DFT results

Formula  Symmetry  Functional  Calculated VBM–CBM gap [eV]
Ga3Al2P4Sb  Cm  MS1  1.1